According to r2SCAN ΔSCF on r2SCAN+rVV10 geometries, a surface Hf atom (bonded to 6 O, and to C of the adsorbate; 1.5 Å below the adsorbate-free surface's top heavy atom) beside intact adsorbed InMe3 on hydroxylated monoclinic HfO2(-111), with 2.3 terminal OH and 2.3 bridging OH per nm² (coverage 0.76 per nm²) (remark: its lab check passed, but had no case like this; less sure for a transition metal in a compound) has a XPS chemical shift of Hf 4f7/2 from the substrate component of -0.04 eV, a Hf 4f7/2 initial-state shift vs. the substrate line of -0.03 eV and a screening component of the substrate-referenced hafnium 4f7/2 binding-energy shift of -0.01 eV.
At the HSE06 ΔSCF on r2SCAN+rVV10 geometries level, a Hf atom (in Cl3Hf; bonded to 3 Cl, and to 2 O of the surface) of the adsorbed product of the step O-H* + HfCl4 → O-HfCl3* + HCl on amorphous SiO2 with 4.1 OH groups/nm² (coverage 0.69 per nm²) (remark: not checked against measurements; one small patch, and a learned potential made the glass; the surface is metastable, as it has a lower form; the product may have lower forms; less sure for a transition metal in a compound) shows a ΔEB(Hf 4f7/2) relative to Hf bound to 4 Cl in HfCl4(g) of -1.04 eV.